First-principles data

We ran harmonic transition-state theory on rev-vdW-DF2 on the reaction Rh(hfac)* + H* → Rh* + Hhfac* on Rh(100) (Hhfac: hexafluoroacetylacetone (enol), hfac: hexafluoroacetylacetonate) (remark: this method missed its lab check on barriers; a bond is so stretched that an adsorbate may be little more than its pieces) and found that its log10 k_fwd (s⁻¹ per site, unit coverages) at 200 °C is 1.2, its log10 k_fwd (s⁻¹ per site, unit coverages) at 300 °C is 3.3 and its log10 k_fwd (s⁻¹ per site, unit coverages) at 400 °C is 4.8.

When the reaction cyclo[CCHCHCHCHCHCHCH]* → CHCHCHCHCHCCHCH* on Al/Cu-terminated η2-CuAl(001) (axes b < c < a) is calculated with harmonic transition-state theory on optB88-vdW//rev-vdW-DF2 (remark: the same calculation in rev-vdW-DF2 missed its lab check on barriers), the log10 of the forward rate constant in s⁻¹ at 200 °C is 0.4, the log10 of the forward rate constant in s⁻¹ at 300 °C is 2.5, the log10 of the forward rate constant in s⁻¹ at 400 °C is 4.0 and the log10 kb(300 °C) in s⁻¹, backward reaction is 2.2.

We ran harmonic transition-state theory on r2SCAN+rVV10//rev-vdW-DF2 on CH3CH(CH3)OH(ad) → CH3C(CH3)OH(ad) + H(ad) on Cp/Mo(110) (Cp precoverage 2.3 × 10¹⁴ cm⁻²) (in-plane cell area 1.75 nm²) (remark: the same calculation in rev-vdW-DF2 missed its lab check on clean surfaces' barriers; may be too fast, as any rise to the separated fragments isn't counted) and found that its log10 of the forward rate constant in s⁻¹ at 200 °C is 3.3, its log10 of the forward rate constant in s⁻¹ at 300 °C is 4.9 and its log10 of the forward rate constant in s⁻¹ at 400 °C is 6.0.

We ran harmonic transition-state theory on r2SCAN+rVV10//rev-vdW-DF2 on SiI2CH3* dissociation to SiICH3* + I* on the Ti5Si3(0001) surface exposing both Si and Ti (remark: the same calculation in rev-vdW-DF2 missed its lab check on barriers; run without spin, with rev-vdW-DF2's change with spin added; the program warned about an electronic state; no saddle was found on the path) and found that its log10 of the forward rate constant in s⁻¹ at 200 °C is 5.1, its log10 of the forward rate constant in s⁻¹ at 300 °C is 6.7, its log10 of the forward rate constant in s⁻¹ at 400 °C is 7.8 and its log10 of the reverse rate coefficient in s⁻¹ per surface site at 300 °C, for unit coverages of the reacting species is -4.6.